First-principles data

crystal & symmetry & system & method & remark & result \\
\hline
Ga(SO$_4$)F & C2/c & valence-band holes & r2SCAN + spin-orbit coupling & - & thermoelectric power (TEP) at 600 K with doping of 1e+18 per cubic centimetre 742 μV/K; thermoelectric power (TEP) at 600 K with doping of 1e+19 per cubic centimetre 543 μV/K; thermoelectric power (TEP) at 600 K with doping of 1e+20 per cubic centimetre 348 μV/K; thermoelectric power (TEP) at 600 K with doping of 1e+21 per cubic centimetre 171 μV/K \\
RbSmO$_2$ & R$\bar{3}$m & valence-band holes & HSE06 & - & thermoelectric power (TEP) at 600 K with doping of 1e+18 per cubic centimetre 872 μV/K; thermoelectric power (TEP) at 600 K with doping of 1e+19 per cubic centimetre 674 μV/K; thermoelectric power (TEP) at 600 K with doping of 1e+20 per cubic centimetre 476 μV/K; thermoelectric power (TEP) at 600 K with doping of 1e+21 per cubic centimetre 280 μV/K \\
Rb$_4$H$_4$Te$_2$O$_{10}$·10H$_2$O & P$\bar{1}$ & valence-band holes & r2SCAN + spin-orbit coupling & The holes are so heavy that they may hop rather than move in bands, which the calculation assumes & thermoelectric power (TEP) at 600 K with doping of 1e+18 per cubic centimetre 806 μV/K; thermoelectric power (TEP) at 600 K with doping of 1e+19 per cubic centimetre 608 μV/K; thermoelectric power (TEP) at 600 K with doping of 1e+20 per cubic centimetre 410 μV/K; thermoelectric power (TEP) at 600 K with doping of 1e+21 per cubic centimetre 212 μV/K \\
Ag6GeO4(SO4) & I41/amd & electrons & r2SCAN + spin-orbit coupling & The undoped crystal's own electrons and holes change the coefficient by 10 μV/K or more up to 10¹⁹ per cm³ at 300 K, up to 10²⁰ at 600 K and up to 10²⁰ at 900 K, and the second set's often at heavier doping and lower temperature too. Those values hang on the gap, and on giving electrons and holes the same relaxation time. r2SCAN usually makes a gap too narrow. HSE06 gives these bands a gap of 0.78 eV & thermoelectric power (TEP) at 600 K with doping of 1e+18 per cubic centimetre -58 μV/K; thermoelectric power (TEP) at 600 K with doping of 1e+19 per cubic centimetre -67 μV/K; thermoelectric power (TEP) at 600 K with doping of 1e+20 per cubic centimetre -108 μV/K; thermoelectric power (TEP) at 600 K with doping of 1e+21 per cubic centimetre -44 μV/K \\
La6Ge3S14 & P3 & holes & r2SCAN + spin-orbit coupling & - & thermoelectric power (TEP) at 600 K with doping of 1e+18 per cubic centimetre 655 μV/K; thermoelectric power (TEP) at 600 K with doping of 1e+19 per cubic centimetre 456 μV/K; thermoelectric power (TEP) at 600 K with doping of 1e+20 per cubic centimetre 256 μV/K; thermoelectric power (TEP) at 600 K with doping of 1e+21 per cubic centimetre 39 μV/K \\
monazite-type strontium chromate & - & conduction electrons & HSE06 + spin-orbit coupling & The electrons are so heavy that they may hop rather than move in bands, which the calculation assumes & thermoelectric power (TEP) at 600 K with doping of 1e+18 per cubic centimetre -854 μV/K; thermoelectric power (TEP) at 600 K with doping of 1e+19 per cubic centimetre -655 μV/K; thermoelectric power (TEP) at 600 K with doping of 1e+20 per cubic centimetre -457 μV/K; thermoelectric power (TEP) at 600 K with doping of 1e+21 per cubic centimetre -258 μV/K \\
BaYS$_2$F & P4/mmm & conduction electrons & HSE06 + spin-orbit coupling & - & thermoelectric power (TEP) at 600 K with doping of 1e+18 per cubic centimetre -493 μV/K; thermoelectric power (TEP) at 600 K with doping of 1e+19 per cubic centimetre -298 μV/K; thermoelectric power (TEP) at 600 K with doping of 1e+20 per cubic centimetre -126 μV/K \\
orthorhombic potassium cyanide & Pmmn & valence-band holes & HSE06 + spin-orbit coupling & - & thermoelectric power (TEP) at 600 K with doping of 1e+18 per cubic centimetre 765 μV/K; thermoelectric power (TEP) at 600 K with doping of 1e+19 per cubic centimetre 567 μV/K; thermoelectric power (TEP) at 600 K with doping of 1e+20 per cubic centimetre 370 μV/K; thermoelectric power (TEP) at 600 K with doping of 1e+21 per cubic centimetre 187 μV/K \\
TlErSe$_2$ & R$\bar{3}$m & conduction electrons & HSE06 & - & thermoelectric power (TEP) at 600 K with doping of 1e+18 per cubic centimetre -682 μV/K; thermoelectric power (TEP) at 600 K with doping of 1e+19 per cubic centimetre -484 μV/K; thermoelectric power (TEP) at 600 K with doping of 1e+20 per cubic centimetre -288 μV/K; thermoelectric power (TEP) at 600 K with doping of 1e+21 per cubic centimetre -122 μV/K \\
SnSbBS4 & P21 & electrons & r2SCAN + spin-orbit coupling & - & thermoelectric power (TEP) at 600 K with doping of 1e+18 per cubic centimetre -617 μV/K; thermoelectric power (TEP) at 600 K with doping of 1e+19 per cubic centimetre -420 μV/K; thermoelectric power (TEP) at 600 K with doping of 1e+20 per cubic centimetre -236 μV/K; thermoelectric power (TEP) at 600 K with doping of 1e+21 per cubic centimetre -105 μV/K \\
Na$_2$BaSi$_2$O$_6$ & P2$_1$ & valence-band holes & r2SCAN + spin-orbit coupling & - & thermoelectric power (TEP) at 600 K with doping of 1e+18 per cubic centimetre 780 μV/K; thermoelectric power (TEP) at 600 K with doping of 1e+19 per cubic centimetre 582 μV/K; thermoelectric power (TEP) at 600 K with doping of 1e+20 per cubic centimetre 383 μV/K; thermoelectric power (TEP) at 600 K with doping of 1e+21 per cubic centimetre 190 μV/K \\
Tb(HCO$_2$)$_3$ (terbium formate) & R3m & valence-band holes & r2SCAN + spin-orbit coupling & - & thermoelectric power (TEP) at 600 K with doping of 1e+18 per cubic centimetre 837 μV/K; thermoelectric power (TEP) at 600 K with doping of 1e+19 per cubic centimetre 639 μV/K; thermoelectric power (TEP) at 600 K with doping of 1e+20 per cubic centimetre 440 μV/K; thermoelectric power (TEP) at 600 K with doping of 1e+21 per cubic centimetre 240 μV/K \\
Ruddlesden–Popper Cs2SnI2Cl2 & I4/mmm & holes & r2SCAN + spin-orbit coupling & - & thermoelectric power (TEP) at 600 K with doping of 1e+18 per cubic centimetre 489 μV/K; thermoelectric power (TEP) at 600 K with doping of 1e+19 per cubic centimetre 291 μV/K; thermoelectric power (TEP) at 600 K with doping of 1e+20 per cubic centimetre 102 μV/K \\
Ba$_2$SrTi$_3$O$_9$ & Cmm2 & conduction electrons & HSE06 + spin-orbit coupling & - & thermoelectric power (TEP) at 600 K with doping of 1e+18 per cubic centimetre -610 μV/K; thermoelectric power (TEP) at 600 K with doping of 1e+19 per cubic centimetre -413 μV/K; thermoelectric power (TEP) at 600 K with doping of 1e+20 per cubic centimetre -223 μV/K; thermoelectric power (TEP) at 600 K with doping of 1e+21 per cubic centimetre -74 μV/K \\
ZnSiAsP & I2$_1$2$_1$2$_1$ & conduction electrons & HSE06 + spin-orbit coupling & - & thermoelectric power (TEP) at 600 K with doping of 1e+18 per cubic centimetre -554 μV/K; thermoelectric power (TEP) at 600 K with doping of 1e+19 per cubic centimetre -358 μV/K; thermoelectric power (TEP) at 600 K with doping of 1e+20 per cubic centimetre -178 μV/K; thermoelectric power (TEP) at 600 K with doping of 1e+21 per cubic centimetre -62 μV/K \\
InGaS2 & I4/mcm & electrons & r2SCAN + spin-orbit coupling & The undoped crystal's own electrons and holes change the coefficient by 10 μV/K or more up to 10¹⁹ per cm³ at 300 K, up to 10²⁰ at 600 K and up to 10²⁰ at 900 K, and the second set's often at heavier doping and lower temperature too. Those values hang on the overlap, and on giving electrons and holes the same relaxation time. r2SCAN can close a real gap. HSE06 gives these bands no gap & thermoelectric power (TEP) at 600 K with doping of 1e+18 per cubic centimetre 0 μV/K; thermoelectric power (TEP) at 600 K with doping of 1e+19 per cubic centimetre -8 μV/K; thermoelectric power (TEP) at 600 K with doping of 1e+20 per cubic centimetre -52 μV/K \\
Sr(BrO3)2·H2O & C2/c & electrons & r2SCAN + spin-orbit coupling & - & thermoelectric power (TEP) at 600 K with doping of 1e+18 per cubic centimetre -710 μV/K; thermoelectric power (TEP) at 600 K with doping of 1e+19 per cubic centimetre -512 μV/K; thermoelectric power (TEP) at 600 K with doping of 1e+20 per cubic centimetre -314 μV/K; thermoelectric power (TEP) at 600 K with doping of 1e+21 per cubic centimetre -125 μV/K \\
C6H12MgO14P2 & P-1 & holes & HSE06 + spin-orbit coupling & The holes are so heavy that they may hop rather than move in bands, which the calculation assumes & thermoelectric power (TEP) at 600 K with doping of 1e+18 per cubic centimetre 773 μV/K; thermoelectric power (TEP) at 600 K with doping of 1e+19 per cubic centimetre 574 μV/K; thermoelectric power (TEP) at 600 K with doping of 1e+20 per cubic centimetre 376 μV/K; thermoelectric power (TEP) at 600 K with doping of 1e+21 per cubic centimetre 178 μV/K \\
GeO & Pbcm & electrons & r2SCAN + spin-orbit coupling & - & thermoelectric power (TEP) at 600 K with doping of 1e+18 per cubic centimetre -624 μV/K; thermoelectric power (TEP) at 600 K with doping of 1e+19 per cubic centimetre -426 μV/K; thermoelectric power (TEP) at 600 K with doping of 1e+20 per cubic centimetre -235 μV/K; thermoelectric power (TEP) at 600 K with doping of 1e+21 per cubic centimetre -89 μV/K \\
Cd2TeSe & R3m & holes & r2SCAN + spin-orbit coupling & The undoped crystal's own electrons and holes change the coefficient by 10 μV/K or more up to 10¹⁸ per cm³ at 600 K and up to 10¹⁹ at 900 K, and the second set's often at heavier doping and lower temperature too. Those values, of which some even have their sign reversed, hang on the gap, and on giving electrons and holes the same relaxation time. r2SCAN usually makes a gap too narrow. HSE06 gives these bands a gap of 0.77 eV & thermoelectric power (TEP) at 600 K with doping of 1e+18 per cubic centimetre 428 μV/K; thermoelectric power (TEP) at 600 K with doping of 1e+19 per cubic centimetre 311 μV/K; thermoelectric power (TEP) at 600 K with doping of 1e+20 per cubic centimetre 149 μV/K; thermoelectric power (TEP) at 600 K with doping of 1e+21 per cubic centimetre 53 μV/K \\
SnO & Pbcm & electrons & r2SCAN + spin-orbit coupling & - & thermoelectric power (TEP) at 600 K with doping of 1e+18 per cubic centimetre -609 μV/K; thermoelectric power (TEP) at 600 K with doping of 1e+19 per cubic centimetre -412 μV/K; thermoelectric power (TEP) at 600 K with doping of 1e+20 per cubic centimetre -225 μV/K; thermoelectric power (TEP) at 600 K with doping of 1e+21 per cubic centimetre -81 μV/K \\
AgAsF$_6$ (silver hexafluoroarsenate) & R$\bar{3}$ & conduction electrons & r2SCAN + spin-orbit coupling & - & thermoelectric power (TEP) at 600 K with doping of 1e+18 per cubic centimetre -524 μV/K; thermoelectric power (TEP) at 600 K with doping of 1e+19 per cubic centimetre -328 μV/K; thermoelectric power (TEP) at 600 K with doping of 1e+20 per cubic centimetre -147 μV/K \\
Sr$_2$LaTaN$_4$ & Pmn2$_1$ & conduction electrons & HSE06 + spin-orbit coupling & - & thermoelectric power (TEP) at 600 K with doping of 1e+18 per cubic centimetre -610 μV/K; thermoelectric power (TEP) at 600 K with doping of 1e+19 per cubic centimetre -412 μV/K; thermoelectric power (TEP) at 600 K with doping of 1e+20 per cubic centimetre -222 μV/K; thermoelectric power (TEP) at 600 K with doping of 1e+21 per cubic centimetre -71 μV/K \\
Cu$_3$PO$_4$ (copper(I) phosphate) & P$\bar{4}$3m & valence-band holes & r2SCAN + spin-orbit coupling & The undoped crystal's own electrons and holes change the coefficient by 10 μV/K or more up to 10²¹ per cm³ at 300 K, up to 10²¹ at 600 K and up to 10²¹ at 900 K, and the second set's often at heavier doping and lower temperature too. Those values, of which some even have their sign reversed, hang on the overlap, and on giving electrons and holes the same relaxation time. r2SCAN can close a real gap. HSE06 gives these bands a gap of 1.15 eV & thermoelectric power (TEP) at 600 K with doping of 1e+18 per cubic centimetre -3 μV/K; thermoelectric power (TEP) at 600 K with doping of 1e+19 per cubic centimetre -2 μV/K; thermoelectric power (TEP) at 600 K with doping of 1e+20 per cubic centimetre 3 μV/K; thermoelectric power (TEP) at 600 K with doping of 1e+21 per cubic centimetre 33 μV/K \\